Calculated properties

According to HSE06 on r2SCAN+rVV10 geometries, AlN (wurtzite), Zn content 16.7% and Ti content 16.7% of cation sites ((0001) film, equibiaxial strain +1%, one SQS realization (Al₃₂Zn₈Ti₈N₄₈), lowest unconstrained path found for polarization switching in 48 f.u.) (remark: not checked against measurements) has an energy barrier for polarization reversal of 74.4 meV per formula unit.

According to LDA, polar o-HfO₂ with 6.25% of the cations replaced by Er and 1.56% of the O sites left vacant as compensation ((001) film with εxx = εyy = -2% in the film plane, one Hf₃₀Er₂O₆₃ SQS supercell, homogeneous reversal via space group Pbcm, O atoms traversing the cation planes) (remark: not checked against measurements) has an energy barrier for polarization reversal of 141.0 meV per formula unit, an energy of the polarization-reversed state with respect to the starting state, for a fixed dopant arrangement of 2.1 meV per formula unit and a Ps = ΔP/2 along the c axis of 67.2 μC/cm².

At the r2SCAN+rVV10 level, GaN (wurtzite), Zn content 8.33% and Ti content 8.33% of cation sites ((0001)-oriented film at -2% epitaxial strain, biaxial, one Ga₄₀Zn₄Ti₄N₄₈ special quasirandom structure, uniform switching through the hexagonal layered (h-BN-type) phase) (remark: not checked against measurements) shows an energy barrier for polarization reversal of 579.0 meV per formula unit, an energy of the polarization-reversed state with respect to the starting state, for a fixed dopant arrangement of 2.3 meV per formula unit and a Ps = ΔP/2 along the c axis of 140.4 μC/cm².

At the r²SCAN level, polar orthorhombic ZrO₂ (space group Pca2_1) with 6.25% of the cations replaced by Sc and 3.12% by W (zero external stress, single Zr₂₉Sc₂WO₆₄ SQS cell, concerted ferroelectric switching by O migration across the cation layers via Pbcm) (remark: not checked against measurements) shows an energy barrier for polarization reversal of 142.7 meV per formula unit, an energy of the polarization-reversed state with respect to the starting state, for a fixed dopant arrangement of 1.8 meV per formula unit and a Ps = ΔP/2 along the c axis of 69.2 μC/cm².

According to PBEsol, AlN (wurtzite), Mg content 16.7% and Si content 16.7% of cation sites ((0001) film, equibiaxial strain -1%, one SQS realization (Al₃₂Mg₈Si₈N₄₈), lowest unconstrained path found for polarization switching in 48 f.u.) (remark: not checked against measurements) has an energy barrier for polarization reversal of 86.7 meV per formula unit.

At the LDA level, wurtzite Al0.75Sc0.25N with Zn on 4.17% of the cation sites and Si on 4.17% of the cation sites (stress-free, one quasi-random Al32Sc12Si2Zn2N48 cell, uniform polarization reversal through the layered hexagonal structure) (remark: not checked against measurements) shows an energy barrier for polarization reversal of 92.7 meV per formula unit, an energy of the polarization-reversed state with respect to the starting state, for a fixed dopant arrangement of 5.0 meV per formula unit and a Ps = ΔP/2 along the c axis of 117.4 μC/cm².

At the HSE06 on r2SCAN+rVV10 geometries level, polar orthorhombic HfO₂ (space group Pca2_1) with 6.25% of the cations replaced by Y and 3.12% by W (zero stress, single Hf₂₉Y₂WO₆₄ SQS, homogeneous polarization switching via the tetragonal phase) (remark: not checked against measurements) shows an energy barrier for polarization reversal of 58.5 meV per formula unit.

At the LDA level, AlN (wurtzite), Y content 16.7% of all cation sites, Y in alternate (0001) layers only (lowest unconstrained ferroelectric switching pathway identified for 48 f.u., Al₄₀Y₈N₄₈ supercell, zero external stress) (remark: not checked against measurements) shows an energy barrier for polarization reversal of 73.6 meV per formula unit.

According to HSE06 on r2SCAN+rVV10 geometries, polar o-HfO₂ with 6.25% of the cations replaced by Lu and 1.56% of the O sites left vacant as compensation ((001) film with εxx = εyy = 0% in the film plane, one Hf₃₀Lu₂O₆₃ SQS supercell, homogeneous reversal via space group Pbcm, O atoms traversing the cation planes) (remark: not checked against measurements) has an energy barrier for polarization reversal of 199.1 meV per formula unit.

At the HSE06 on r2SCAN+rVV10 geometries level, Gd,F-codoped polar orthorhombic Hf₀.₅Zr₀.₅O₂ (Pca2₁) with Gd on 12.5% of cation sites and F on 6.25% of anion sites (zero stress, single Hf₁₄Zr₁₄Gd₄O₆₀F₄ SQS, homogeneous polarization switching via the tetragonal phase) (remark: not checked against measurements; the tetragonal structure is distorted) shows an energy barrier for polarization reversal of 52.1 meV per formula unit.

According to HSE06 on r2SCAN+rVV10 geometries, wurtzite ZnO with Na on 4.17% of the cation sites and Y on 4.17% of the cation sites (stress-free, one quasi-random Zn44Na2Y2O48 cell, lowest unconstrained path found for polarization reversal in 48 formula units) (remark: not checked against measurements) has an energy barrier for polarization reversal of 49.6 meV per formula unit.

According to r2SCAN+rVV10, Sr-doped wurtzite Zn₀.₆₇Mg₀.₃₃O with Sr on 4.17% of cation sites (stress-free, one Zn₃₀Mg₁₆Sr₂O₄₈ SQS, most favourable unconstrained ferroelectric reversal path identified in a cell of 48 f.u.) (remark: not checked against measurements) has an energy barrier for polarization reversal of 54.4 meV per formula unit.

According to HSE06 on r2SCAN+rVV10 geometries, polar orthorhombic HfO₂ (space group Pca2_1) with 3.12% of the cations replaced by Mg and 3.12% by Mo (stress-free, one Hf₃₀MgMoO₆₄ SQS, most favourable unconstrained ferroelectric reversal path identified in a cell of 32 f.u.) (remark: not checked against measurements) has an energy barrier for polarization reversal of 43.4 meV per formula unit.

At the r2SCAN+rVV10 level, HfO₂ in the polar orthorhombic Pca2_1 structure with S substituted on 3.12% of the anion sites (polarization flipped uniformly in a stress-free Hf₃₂O₆₂S₂ cell, Pbcm route with oxygen moving to the other side of the cation planes) (remark: not checked against measurements) shows an energy barrier for polarization reversal of 118.8 meV per formula unit, an energy of the polarization-reversed state with respect to the starting state, for a fixed dopant arrangement of 0.1 meV per formula unit and a Ps = ΔP/2 along the c axis of 61.1 μC/cm².

At the r2SCAN+rVV10 level, polar orthorhombic (Pca21) HfO₂ with N on 3.12% of the anion sites and compensating vacancies on 1.56% of the O sites ((111) film strained -2% biaxially, Hf₃₂O₆₁N₂ model cell, O migrating across the cation planes during uniform switching via Pbcm) (remark: not checked against measurements) shows an energy barrier for polarization reversal of 170.2 meV per formula unit, an energy of the polarization-reversed state with respect to the starting state, for a fixed dopant arrangement of 25.9 meV per formula unit, a Ps = ΔP/2 along the c axis of 66.5 μC/cm² and an out-of-plane spontaneous polarization of 39.7 μC/cm².

At the PBEsol level, polar o-Hf₀.₅Zr₀.₅O₂ with 3.12% of the cations replaced by Be and 1.56% of the O sites left vacant as compensation ((001) film with εxx = εyy = 0% in the film plane, one Zr₁₆Hf₁₅BeO₆₃ SQS supercell, all polar units switched together via the tetragonal phase) (remark: not checked against measurements; the tetragonal structure is distorted) shows an energy barrier for polarization reversal of 38.9 meV per formula unit, an energy of the polarization-reversed state with respect to the starting state, for a fixed dopant arrangement of 16.0 meV per formula unit and a Ps = ΔP/2 along the c axis of 46.2 μC/cm².